orthorhombic InNi2La2 (space group Pbam), r2SCAN-relaxed structure, c < a < b / r²SCAN+SOC / resistivity–mean free path product for transport along a, constant-λ approximation 34.2 ×10⁻¹⁶ Ω m² / ρλ along the b axis at constant λ 25.5 ×10⁻¹⁶ Ω m² / ρλ along the c axis at constant λ 14.8 ×10⁻¹⁶ Ω m² / product of bulk resistivity and electron mean free path ρ0λ (constant λ, conductivity averaged over directions) 22.1 ×10⁻¹⁶ Ω m²
Si3Ge (space group P-4m2) with 4.17% of the Si atoms replaced by B (1.5×10²¹ cm⁻³), ordered alloy, periodic array of neutral dopants, site beside 4 Si, at the undoped r2SCAN lattice, site symmetry -42m, no spin-orbit coupling / HSE06 on r²SCAN geometries (remark: not checked against measurements; another form is close in energy, and other methods may prefer it) / VBM energy of the doped crystal relative to the pristine VBM, after alignment at the host cores 0.188 eV / unfolded spectral weight of the valence band maximum 99 % / B character at the top of the valence band 3.5 % / shift of the conduction band minimum on doping, referenced to the host atomic cores 0.045 eV / fraction of spectral weight preserved at the conduction band edge 99 % / atom-projected weight of B at the conduction band edge EC 0.0 %
Nb(110) with 0.8 F per nm² on its terrace, etch step *NbF4 + *F → NbF5(g) (the Nb is an adatom, and takes F from the terrace), 1.23 nm² cell / r²SCAN+rVV10 (remark: not checked against measurements; its electronic state is in doubt) / energy change to the adsorbed product in its lowest-energy binding mode found 1.27 eV
elementary step H2* → 2H* on the Ru(10-15) surface / r²SCAN+rVV10//rev-vdW-DF2 (remark: not checked against measurements) / reaction energy for separately adsorbed reactants and products -0.75 eV
amorphous InGaZnO4 with a low mass density of 4.75 g cm⁻³, O atom (bonded to 1 In, 1 Ga and 1 Zn; 2.70 Å from the defect) (the lower in coupling of 2 such) at an O vacancy holding one H (charge -1; as H on metal; the missing O was bonded to 1 In and 2 Ga; nearest metals Ga at 1.6 Å, Ga at 1.8 Å, In at 2.3 Å, Zn at 3.2 Å and Zn at 3.2 Å) / LAK on r²SCAN geometries (remark: such values missed their lab check; a learned potential made the glass; metals trap two of the electrons, and in HSE06 such forms are almost never as stable as charge +1) / nuclear quadrupole coupling constant C_Q of ¹⁷O -3.76 MHz
monoclinic HfO2 (space group P21/c), Al on Hf's site next to F on O's site, charge +1, spin 1/2, on the O site with 3 Hf at a mean 2.08 Å, about C1 symmetry, nucleus: O with 1 Al at 1.94 Å and 3 Hf at 2.23 to 2.67 Å, 2.4 Å from the atom with the most spin / HSE06 (remark: a lower, rearranged state exists) / isotropic ¹⁷O hyperfine constant A_iso -31.4 MHz / anisotropic ¹⁷O hyperfine coupling constant b (A∥ = a + 2b) -28.9 MHz / electric quadrupole interaction constant eQV_zz/h of O-17 -3.11 MHz / electric field gradient asymmetry parameter 0.83 / net unpaired spin inside the atomic Voronoi polyhedron 0.175 electrons / atomic s spin population ρs (PAW sphere) 0.005 electrons
the reaction CF3C(O)O* → CF3CO* + O* on Ir(111) / RPBE//rev-vdW-DF2 / activation energy (Ea) relative to the adsorbed reactant state 1.59 eV
tetragonal P4mm PbTiO3(001) ferroelectric capacitor with Pt(001) electrodes under short-circuit boundary conditions, monodomain ferroelectric of 17 cation planes with TiO2 terminations, biaxially strained by -2%, fcc platinum epitaxially strained to it, atomically sharp interfaces / LDA on r²SCAN+rVV10 geometries (remark: the same calculation in r2SCAN+rVV10 missed its lab check; includes any change in the interface's bonding) / ΔΦB for electrons (P away from electrode − P toward electrode) -0.24 eV
reaction MoH2(cyclo[C(CHCH3)CHCHCHCH])(EtCp)* → MoH2(EtCp)* + cyclo[C(CHCH3)CHCHCHCH]* on Mo(110) / optB88-vdW//rev-vdW-DF2 (remark: the same calculation in rev-vdW-DF2 missed its lab check) / activation energy (Ea) relative to the adsorbed reactant state 0.18 eV
gaseous Ga(NH2)⁺, doublet, cation of: amidogallium / ωB97X-D3(BJ) / Hirshfeld charge of the gallium atom 0.71 e / sum of Hirshfeld atomic charges in the amido ligand 0.29 e / Ga Hirshfeld spin population 0.02 / Hirshfeld ρ_spin(NH2) 0.98
CH2CCCCH2/RuSi(110) (CsCl-type, Ru/Si-terminated) / detailed balance with unit sticking on r²SCAN+rVV10//rev-vdW-DF2 (remark: the same calculation in rev-vdW-DF2 missed its lab check on binding energies) / base-10 logarithm of the desorption rate constant in s⁻¹ at 200 °C -9.6 / base-10 logarithm of the desorption rate constant in s⁻¹ at 300 °C -4.6 / base-10 logarithm of the desorption rate constant in s⁻¹ at 400 °C -1.1
alpha-quartz SiO2, Vac_O-Zr_Si, charge -1, spin 1/2, about C1 symmetry, nucleus: O with 2 Si at 1.61 to 1.62 Å, 3.55 Å from the atom with the most spin / r²SCAN on HSE06 geometries / electric quadrupole interaction constant eQV_zz/h of O-17 -5.24 MHz / net unpaired spin inside the atomic Voronoi polyhedron 0.026 electrons
free-standing (01-11) film of 6 cation layers cut from hexagonal (P-3m1) La2O3, indices based on a 3.9 × 3.9 × 6.1 Å unit cell, bare surfaces / r²SCAN+rVV10 (remark: not checked against measurements; the k-mesh can miss a band edge) / mean electron affinity χ of the two faces, referenced to the bulk conduction band minimum 1.01 eV
dissociation of Mg(SiH3)Cl into Mg(SiH3) and Cl in the gas phase / PBE0-D3(BJ)//ωB97X-D3(BJ) (remark: not checked against measurements) / 0 K bond dissociation energy 4.71 eV
Si(111), with one H on each top Si atom, etch step (*Si)SiHF2 + HCl(g) → *SiH + SiHClF2(g) (HCl breaking the last Si-Si back bond), 1.15 nm² cell / r²SCAN+rVV10 (remark: its k-points omit Γ, so the gap may be too wide) / E_HOMO (slab, before reaction, vs. vacuum) -5.31 eV / vacuum-aligned LUMO level of the starting slab -3.87 eV / vacuum-aligned highest occupied level of the product slab, free of gaseous products -5.05 eV
amorphous Al2O3 film surface with an areal OH density of 7.2/nm², reaction O-H* + MoO2Cl2 → O-MoO2Cl* + HCl at a full inhibitor layer of pivalic acid (bound by tBuCOOH + OH* → C5H9O2* + H2O; 3.6 per nm²), less one molecule per cell,, supercell area of 1.11 nm² / HSE06-D3(BJ)//r²SCAN+rVV10 (remark: not checked against measurements; from a constrained structure, not a true saddle; one patch of a glass that a learned potential made; the slab has a lower form; the true top may be higher) / apparent activation energy relative to the separated reactants -0.19 eV / energy barrier with respect to the adsorbed state 1.00 eV
Mo/Si-terminated A15 Mo3Si(100) with one adsorbed O atom per cell, 95 Å² surface cell / r²SCAN + Boltzmann transport (remark: this method missed its lab check on pure metals) / diffuse scattering fraction 1 - p (0 for specular scattering) 0.350 / ⟨Δρ·d⟩ per surface, average over current directions, thick film 6.99 μΩ cm nm / single-surface contribution to Δρ·d in a thick film with current along the better-conducting of two orthogonal in-plane axes 6.80 μΩ cm nm / added resistivity times thickness per surface of a thick film, current along the more resistive of two perpendicular surface axes 7.16 μΩ cm nm / defect cross-section for diffuse scattering 23.1 Å² / Δ(ρd) at 1 defect/nm², relative to the clean surface 4.62 μΩ cm nm
gaseous TiCpBr, name: bromo(cyclopentadienyl)titanium / ωB97M-V//ωB97X-D3(BJ) (remark: a ground state's spin is unsure) / proportion of Ti 3d character in the extra electron's orbital in the optimised anion structure 89 % / proportion of C 2p character in the extra electron's orbital in the optimised anion structure 10 % / excess-electron orbital RMS radius (optimised anion) 1.4 Å
the aqueous cleavage of the Si-Si bond of SiH2(OH)-SiH2SiH3 (a cluster model of silicon) by HF, 3 further explicit waters, etchant at 1 mol/L, associative path / PBE0-D3(BJ)/SMD//B3LYP-D4 (remark: this method missed its lab check; in ωB97M-V/SMD it lies below a neighboring minimum, so is no barrier from that side) / Gibbs free energy of TS3 (H transfer) relative to the separated reactants at 25 °C 56.2 kJ/mol
reaction Cu(dmap)* → Cu* + dmap* on Cu(111), dmap: 1-dimethylamino-2-propoxide / r²SCAN+rVV10//rev-vdW-DF2 (remark: the same calculation in rev-vdW-DF2 missed its lab check) / activation energy (Ea) relative to the adsorbed reactant state 0.63 eV
aqueous [Hf(C3H2O4)(OH)4]²⁻, octahedral, singlet, ligand bound by 2 carboxyl O; ligand, in any protonation state: malonate / ωB97M-V/SMD//B3LYP-D4 with no outer waters / HOMO eigenvalue -9.772 eV / E(LUMO) (may correspond to a diffuse state) 0.855 eV / ΔG_solv (implicit solvent) -797.6 kJ/mol / total dipole moment (COM origin) 3.08 D
CHNH* → CNH* + H* step on the Al-terminated γ-TiAl(110) slab / rev-vdW-DF2 (remark: this method missed its lab check) / activation energy (Ea) relative to the adsorbed reactant state 0.28 eV
self-trapped holes (a peroxide at charge +2) in amorphous In-Zn oxide (In:Zn = 1:5), on atoms within a few Å of an O site at the top of the valence band, originally bonded to Zn at 1.93 Å, Zn at 1.94 Å, Zn at 1.97 Å, Zn at 2.49 Å / DD-PBE0 (remark: a learned potential made the glass; not checked against measurements, and a related check on crystals missed; a single hole may be bound too weakly; one site in one model) / Ec − ε(2+/1+) 1.09 eV / Ec − ε(1+/0) 2.04 eV / ε(2+/1+) − Ev 1.62 eV / ε(1+/0) − Ev 0.66 eV
gaseous LaCp3(CO) / PBE0-D3(BJ) / total dipole moment 0.77 D / orbital energy of the HOMO -5.92 eV / calculated HOMO/LUMO gap, ΔEH-L 4.21 eV / vibrational zero-point energy 675.8 kJ/mol / S°_298 563 J/(mol K) / harmonic vibrational frequency of the most intense IR band 781 1/cm